Simulation summary

Within r2SCAN meta-GGA, B bound to the Ti vacancy in TiAl3 (I4/mmm) (5 Al and 3 Ti around the B atom, Al of the host moved out of lattice position) is found to have a shortest boron-aluminum distance of 2.14 Å, a shortest boron-titanium distance of 2.16 Å, an off-center displacement of B from the vacancy at the nearest ideal Al site of 0.51 Å and a shortest B–V_Ti distance of 3.2 Å. B_i in Ti2AlC (P6_3/mmc) (lowest-energy site, B coordinated by 3 Al) was studied in r2SCAN meta-GGA, where its shortest boron-aluminum distance equals 2.12 Å and its d(B–nearest ideal Al site) equals 1.76 Å. B bound to the Rh vacancy in RhAl (Pm-3m) (B with 8 Al and 6 Rh neighbors) was studied in r2SCAN meta-GGA, where its shortest boron-aluminum distance equals 2.48 Å, its shortest boron-rhodium distance equals 3.03 Å and its off-center displacement of B from the vacancy at the nearest ideal Rh site equals 0.00 Å. interstitial B solute at the θ-CuAl2 symmetric tilt grain boundary with boundary plane (112) and tilt axis [1-10] (GB solute coverage = 1.21 atoms nm⁻²) was studied in r2SCAN meta-GGA (remark: may include another fault beside the boundary; a lower structure may exist; the solute's site lies off the boundary plane), where its minimum B-Al internuclear distance equals 2.08 Å, its minimum B-Cu internuclear distance equals 2.24 Å and its Δδ_n (normal expansion, relative to clean GB) equals 0.12 Å.